DFT results

formula & symmetry & functional & remark & result \\
\hline
NaScS2 & No. 160 & PET-MAD-S 1.6 (machine-learned potential) & without LO-TO splitting & maximum zone-center phonon frequency (no LO-TO splitting) 352 cm-1 \\
Cu2AlGaSe4 & I-4 & HSE06 & without LO-TO splitting & maximum zone-center phonon frequency (no LO-TO splitting) 353 cm-1 \\
WNb2S2Se4 & No. 156 & PBEsol & - & electronic DOS in a window of about ±0.2 eV centered on the Fermi energy 0.527 states/eV per atom \\
Pb3CdSTe3 & No. 38 & PBEsol & - & E_form -0.37 eV per atom \\
FeRuSi2 & No. 123 & SOGGA11 & doubtful: the average over energy may be far from the value at the Fermi level itself, and can even change the other way & electronic DOS in a window of about ±0.4 eV centered on the Fermi energy 0.334 states/eV per atom \\
TiIrFeGe & I-4m2 & r2SCAN & - & ρ_calc 11.52 g/cm3; mean nearest-neighbour (NN) spacing 2.598 Å; a 4.006 Å; length of lattice vector c 6.620 Å; average Fe-site bond length (12 nearest neighbors) 2.677 Å \\
TaNb2V2N5 & No. 156 & PBEsol & - & elastic constant C33 851.1 GPa; elastic constant C44 241.7 GPa; Poisson's ratio (Voigt–Reuss–Hill average) 0.217; speed of sound (longitudinal, polycrystalline) 8.515 km/s; aggregate shear-wave velocity V_S 5.119 km/s; Debye temperature Θ_D from the average sound velocity 787.9 K \\
Al4SbN3 & No. 4 & r²SCAN+D3(BJ)-ATM & - & E_form -0.92 eV per atom \\